Calculations on a Fe–Ca defect pair (Fe_Ga–Ca_Ga) in monoclinic gallium oxide (in its lowest form at each charge) with DD-r2SCAN (remark: the supercell may bias an open shell's anisotropy; not checked against measurements) yield a change in formation energy per unit tensile biaxial strain in the (001) plane for charge state +1 with the Fermi level at the valence band maximum of -179 meV/% and a strain derivative of the defect formation energy under uniaxial tension along [100], charge state +1, Fermi level at the VBM of -23 meV/%.
With DFT (r2SCAN), we obtain for a H–Nb defect pair (H_i–Nb_Hf) in monoclinic hafnium oxide (P2_1/c) (in its lowest form at each charge) (remark: the supercell may bias an open shell's anisotropy; not checked against measurements) a change in formation energy per unit tensile biaxial strain in the (001) plane for charge state -1 with the Fermi level at the valence band maximum of -98 meV/% and a strain derivative of the defect formation energy under uniaxial tension along [100], charge state -1, Fermi level at the VBM of -69 meV/%.